First-principles data

- B2CaCo2 [I4/mmm]: r²SCAN mass per unit volume 4.82 g cm⁻³, energy relative to competing phases -15 meV per atom, E_coh 5.13 eV atom⁻¹, Fermi-level density of states 0.16 per eV per atom